Ga-Zn-O in the amorphous phase (Ga:Zn at. ratio 1:1), O atom (bonded to 1 Ga and 2 Zn; to 2 Ga and 1 Zn without the defect; 3.40 Å from the defect) at an O vacancy (charge +2; the missing O was bonded to 1 Ga and 3 Zn; nearest metals Ga at 2.1 Å, Zn at 2.2 Å, Zn at 2.2 Å, Zn at 2.2 Å and Ga at 3.0 Å) by DFT-r2SCAN (remark: such values missed their lab check; a learned potential made the glass; includes a lasting rearrangement of the glass) => ¹⁷O NMR quadrupolar coupling parameter C_Q 4.58 MHz, quadrupolar asymmetry parameter η_Q 0.72
single ruthenium adatom on ruthenium (0001) with silicon on a quarter of the top-layer lattice sites by transition-state theory on r2SCAN+rVV10 with PBEsol's prefactor (remark: not checked against measurements; the slab's magnetism may be an artefact; the added element's arrangement is assumed) => rate constant k_hop(25 °C) per path, easiest direction 0.00031 s⁻¹, rate constant k_hop(100 °C) per path, easiest direction 0.53 s⁻¹, rate constant k_hop(250 °C) per path, easiest direction 2600 s⁻¹, rate constant k_hop(400 °C) per path, easiest direction 280000 s⁻¹
the reaction AlCl* → Al* + Cl* on Al/Rh-terminated RhAl(110) by r2SCAN+rVV10//rev-vdW-DF2 (remark: this method puts whole depositions too far uphill) => reaction energy for separately adsorbed reactants and products 0.82 eV
otherwise H-passivated Si(001)-(2×1) surface, band of the antisymmetric deformation of SiH3 bonded to Si (2 modes per cell) at the reacting site after the step Si2H6(g) → Si2H5* + H* (at the two atoms of one dimer (bare Si and bare Si)), 2.4 nm² cell by DFT-PBEsol (remark: not checked against measurements; the product may have lower forms; rough, from few k-points) => IR band intensity per simulation cell (sum over both field directions parallel to the surface) 91 km/mol
isolated neutral Be–Mo diatomic system, lowest electronic state found, spin-unrestricted by scalar-relativistic r2SCAN => ⟨S²⟩(R = 0.8 Å) 2.03, ⟨S²⟩(R = 0.9 Å) 2.05, ⟨S²⟩(R = 1 Å) 2.08, ⟨S²⟩(R = 1.1 Å) 2.15, ⟨S²⟩(R = 1.2 Å) 2.32, ⟨S²⟩(R = 1.3 Å) 2.14
a-In–Ga–Zn–O with cation ratio In:Ga:Zn = 2:2:1, 28 Ga atoms, defect-free, quenched sample 6 by DFT-r2SCAN (remark: such values missed their lab check; a learned potential made the glass) => average absolute nuclear quadrupole coupling constant C_Q of ⁷¹Ga across all sites 16.2 MHz, ⁷¹Ga QCC C_Q (mean magnitude over the 19 atoms with oxygen coordination number 4) 16.5 MHz, ⁷¹Ga QCC C_Q (mean magnitude over the 9 atoms with oxygen coordination number 5) 15.6 MHz
gaseous IrOBr3, name: tribromooxoiridium by ωB97M-V//ωB97X-D3(BJ) => cation energy change on optimisation from the neutral molecule's geometry -0.20 eV, energy change of the anion on relaxation from the neutral geometry -0.75 eV
uncovered Mo(110) vs. NH2/NH-terminated amorphous Si3N4 (4.3 and 4.3 per nm² respectively), initial uptake of MoO2Cl2 after the inhibitor CF3COOH (100 Pa; a layer with a one-molecule gap in each cell wherever it stays), precursor at 10 Pa by transition-state theory on r2SCAN+rVV10 (no better than guessing on published processes) (remark: this method missed its lab check on sticking probabilities; first steps on ideal surfaces, not a film's selectivity; one patch of a glass that a learned potential made; the slab has a lower form; this approach missed its lab check on selectivity; uptake on Mo(110) is rough; uptake on Si3N4 may be too high) => base-10 logarithm of the uptake rate on Mo(110) relative to Si3N4 at 250 °C 6.3
the gas-phase dissociation AlMe(acac) → AlMe + acac, acac: acetylacetonato by PBE0-D3(BJ)//ωB97X-D3(BJ) (remark: not checked against measurements) => BDE(0 K) 4.10 eV
cubic In2O3, nickel on the indium site (Ni_{In}), on the In site with 6 O neighbours at a mean 2.18 Å, net spin 1 μB at charge 0 and 2 μB at charge -1 by DD-r2SCAN (remark: the host also self-traps holes; such barriers missed their lab check, and real ones can be far lower) => hole capture barrier from Marcus theory (initial charge state -1) 0.08 eV
the aqueous equilibrium [Ga(H2O)6]³⁺ + C5H5N ⇌ [Ga(C5H5N)(H2O)5]³⁺ + H2O, ligand, in any protonation state: pyridine by LC-ωPBE-D3(BJ)/SMD//B3LYP-D4 with no outer waters (remark: the same calculation in ωB97M-V/SMD missed its lab check; the method's mean absolute error on like measurements is 8.8 log units) => base-10 logarithm of the binding constant K at 25 °C 4.8
HfSiO4 [I41/amd], Al on Hf's site, with the pure elements as reservoirs by rev-vdW-DF2 with HSE06 band edges (remark: not checked against measurements) => defect formation energy E^f for a mid-gap Fermi level 3.60 eV, q minimizing the formation energy E_f(q) at E_F = E_g/2 above the VBM -1 e
aqueous cleavage of the Si-O bond of SiF3-OSO2OH (a cluster model of SiO2 in sulfuric acid) by HF, 3 further explicit waters, etchant at 1 mol/L, associative path by ωB97M-V/SMD//B3LYP-D4 (remark: this method missed its lab check) => electronic part (gas phase) of the Gibbs activation barrier at 25 °C 48.4 kJ mol⁻¹, continuum solvation correction ΔΔG_solv to the free-energy barrier at 25 °C -37.2 kJ mol⁻¹, ZPE correction to the activation free energy at 25 °C 3.0 kJ mol⁻¹, ΔH_therm contribution to ΔG‡(25 °C) -4.3 kJ mol⁻¹, entropic barrier −TΔS‡ at 25 °C 9.4 kJ mol⁻¹
adsorbed W monomer on Mo(110) with a quarter monolayer of W alloyed into the top layer by r2SCAN+rVV10 (remark: the added element's arrangement is assumed) => d_TS(ad–Mo), shortest, lowest-barrier hop 2.35 Å, saddle-point height over the outermost atom of the clean surface, lowest-energy hopping path 1.84 Å, net Bader charge at the saddle point of the lowest-energy hopping path -0.19 e, abs(μ_spin) on the adatom (Hirshfeld, easiest-hop saddle) 0.00 μB
α-quartz SiO2, pair made of arsenic on the silicon site and nitrogen on the oxygen site (As_{Si}–N_{O}), charge -1, spin 1/2, about C1 symmetry, nucleus: O with 1 Si at 1.60 Å and 1 As at 1.95 Å, 1.95 Å from the atom with the most spin by DD-PBE0 on HSE06 geometries (remark: this charge is never the stable one) => isotropic ¹⁷O hyperfine constant A_iso -119 MHz, ¹⁷O dipolar hyperfine coupling T (A∥ = a_iso + 2T) -41.0 MHz, site spin magnetisation (Voronoi-cell integration) 0.236 electrons
AlN [No. 186], decohesion at a (10-10) layer of magnesium atoms substituting for aluminum, wurtzite structure, 1.62 Mg per nm² or 1 per 4 primitive cells of the plane, neutral cell, cut between atomic planes 1.79 Å apart, with Al and N outermost on both sides by DFT-r2SCAN (remark: not checked against measurements) => rigid ΔW_sep per Mg atom (doped minus pure crystal) -1.85 eV, theoretical cohesive strength for rigid-block separation 41.4 GPa, change in peak cohesive stress (σ_max − σ_max,pure)/σ_max,pure -7.1 %
H at an interstitial site in low-density amorphous InGaZnO4, ρ = 5.24 g cm⁻³, 168-atom sample no. 7 by HISS + transition-state theory with r2SCAN prefactors (remark: a learned potential made the glass; the activation energy is too high, to judge by measurements) => log10 of the defect diffusion coefficient in cm²/s at 100 °C, with the Fermi level at the CBM and trapping at charge -1 -23.5, log10 of the defect diffusion coefficient in cm²/s at 200 °C, with the Fermi level at the CBM and trapping at charge -1 -18.6, log10 of the defect diffusion coefficient in cm²/s at 300 °C, with the Fermi level at the CBM and trapping at charge -1 -15.4, log10 of the defect diffusion coefficient in cm²/s at 400 °C, with the Fermi level at the CBM and trapping at charge -1 -13.1
dissociative (e,2e) reaction of gas-phase O2CH leading to neutral CO2 and the H⁺ ion, parent molecule: the neutral radical of the formato ligand by r2SCAN-D4//ωB97X-D3(BJ) (remark: not checked against measurements) => thermochemical onset at 0 K 13.29 eV
a-In–Ga–Zn–O with cation ratio In:Ga:Zn = 3:1:2, O atom (bonded to 2 Ga and 1 Zn; to 1 In and 2 Ga without the defect; 1.88 Å from the defect) at interstitial H (charge -1; as a hydroxyl; nearest metals Zn at 2.2 Å, In at 2.5 Å, In at 2.7 Å, Ga at 3.3 Å and Ga at 3.3 Å) by DFT-r2SCAN (remark: not checked against measurements; a learned potential made the glass; the structure isn't a minimum in HSE06; it may ionize in a larger cell; metals trap two of the electrons, and in HSE06 such forms are almost never as stable as charge +1; includes a lasting rearrangement of the glass; without the cell's charged background, about 0.2 eV higher per unit of positive charge; with the core hole its sign may differ) => O 1s binding energy shift in the initial-state approximation, relative to the O mean in the pristine film 0.32 eV, initial-state O 1s core-level binding energy shift relative to the same atom in the defect-free structure -0.06 eV
aqueous cleavage of the Si-C bond of Si(OH)3-CH2Cl (a cluster model of a low-k film, as made or after a plasma) by OH⁻, 3 further explicit waters, etchant at 1 mol/L, associative path by PBE0-D3(BJ)/SMD//B3LYP-D4 (remark: this method missed its lab check) => maximum Gibbs energy rise from the reactants or any minimum to a later transition state at 25 °C 100.4 kJ mol⁻¹, log10 of the Eyring rate constant per bond (s⁻¹) at 25 °C and 1 M etchant -4.8
L12 Al3Sc, ruthenium on the aluminum site (Ru_{Al}) by DFT-r2SCAN (remark: not checked against measurements) => lowest eigenvalue of the elastic dipole tensor (positive for lattice expansion) -1.8 eV, middle principal value of the elastic dipole tensor P_ij (positive = expands the crystal) -1.4 eV, maximum eigenvalue of the elastic dipole tensor P_ij (positive = expansive) -1.4 eV
clean monoclinic ZrO2(-111), ordered monolayer of the carboxylic acid C19H38O2 (R-COOH → RCOO* + H*, R = octadecyl, H* on a surface anion) by optB88-vdW on rev-vdW-DF2 geometries (remark: this kind of calculation missed its lab check) => most favorable packing density by energy per molecule (2.25 or 4.51) 2.25 molecules/nm²
wurtzite GaN(0001) film sandwiched between N-terminated TiN(111) electrodes under short-circuit conditions, 8 cation planes thick, rock-salt TiN strained to fit the film, abrupt single-domain model, at the interface that the polarization points away from by r2SCAN+rVV10 (remark: not checked against measurements; the electrode is strained by up to 6.6%; an electrode reconstructed) => vertical distance between the outermost film cations and the electrode's surface plane 2.95 Å, buckling of the first electrode layer 0.00 Å, areal Bader charge density of the nearer half of the electrode 3.96 e/nm², ⟨q_Bader⟩ of the film's outermost N atoms -1.63 e, largest outward offset of the film's N from its terminal cation layer 0.65 Å
t-Hf0.5Zr0.5O2 (P42/nmc), clamped to the polar phase's (111) plane at -1% biaxial strain, in its own lowest orientation, one quasi-random Hf16Zr16O64 cell by DFT (LDA) (remark: the same calculation in r2SCAN+rVV10 missed its lab check; functionals disagree widely) => mean static dielectric constant at fixed strain 47.4, clamped out-of-plane static dielectric constant, with the fourfold axis tilted about 55° from the normal 59.5, smallest principal static relative permittivity, strain-clamped 19.2, intermediate principal value of the clamped static dielectric tensor 44.7, highest principal static relative permittivity at constant strain 78.4
one lead atom on an unsupported 1H-WSe2 monolayer with a pair of selenium vacancies stacked directly above one another in the two faces, where it lands by r2SCAN+rVV10 (remark: this method missed its lab check) => d_⊥ from the sheet mid-plane 2.55 Å
diamond-cubic Ge, substitutional tungsten impurity (W_{Ge}), in its lowest form at each charge by DD-r2SCAN => elastic dipole P at charge 0, with P_ij = P δ_ij (positive for expansion of the host) 2.3 eV
isolated neutral Nb–In diatomic system, lowest electronic state found, relative to the separate atoms by scalar-relativistic MP2 (remark: not checked against measurements) => interaction energy at a separation of 1.5 Å 30.24 eV, interaction energy at a separation of 1.6 Å 20.14 eV, interaction energy at a separation of 2 Å 2.732 eV, interaction energy at a separation of 2.2 Å -0.142 eV, interaction energy at a separation of 2.4 Å -1.354 eV
gaseous Pd(allyl)(OH)⁺, doublet, cation of: (allyl)(hydroxo)palladium by ωB97X-D3(BJ) => min. Pd-C distance (centre to ligand) 2.146 Å, max. central atom-ligand distance d(Pd-C) 2.192 Å, Pd–O interatomic distance 1.864 Å, O-Pd-allyl angle 178 degrees
Hf2Pd [No. 139], r2SCAN structure by r2SCAN with spin–orbit coupling + Boltzmann transport with a constant mean free path (remark: the same calculation in r2SCAN missed its lab check) => ordinary Hall coefficient R_0 at 295 K in a weak field parallel to a (negative for electron-like carriers) 2.42 ×10⁻¹⁰ m³/C, weak-field ordinary Hall constant at 295 K for a c-axis field (positive if hole-like) -0.981 ×10⁻¹⁰ m³/C, low-field ordinary Hall constant at 295 K, averaged over field directions (positive if hole-like) 1.29 ×10⁻¹⁰ m³/C
Ir(EtCp)(chd) adsorbed on Ir(211), chd: 1,3-cyclohexadiene by r2SCAN+rVV10//rev-vdW-DF2 (remark: the same calculation in rev-vdW-DF2 missed its lab check) => adsorption energy (negative values indicate binding) -5.69 eV, E_form (ref. Ir(s), CH4(g), H2(g)) 10.21 eV
dissociative ionization of gaseous Ti(NH2)3 to Ti(NH2)2⁺ + NH2 + 2e⁻ by electron impact by PBE0-D3(BJ)//ωB97X-D3(BJ) (remark: not checked against measurements) => thermochemical onset at 0 K 10.33 eV
a-Al2O3 with a surface OH coverage of 7.2 per nm², reaction [C2H5O]* + MoF6 → F* + [C2H5O]MoF5 at a full inhibitor layer of ethanol (bound by EtOH + OH* → C2H5O* + H2O; 5.4 per nm²), less one molecule per cell,, 1.11 nm² cell, gas at 10 Pa by transition-state theory on optB88-vdW//r2SCAN+rVV10 (remark: not checked against measurements; from a constrained structure, not a true saddle; one patch of a glass that a learned potential made; the slab has a lower form; with estimated vibrations) => Arrhenius activation energy at 400 °C, relative to the adsorbed state 0.45 eV, log10(k/s⁻¹) from the adsorbed state at 400 °C 9.9, log10 of the reverse rate constant in s⁻¹ at 400 °C 3.6, base-10 logarithm of the reactive sticking coefficient, 400 °C -1.9